Computed values

| crystal | case | method | working capacity [mmol/g] |
|---|---|---|---|
| SiO$_{2}$ molecular sieve with the ATO structure at 4 bar and 370 K | 20% Xe in Kr, desorption at 0.02 bar | VASP (PBE-TS) | 0.664 |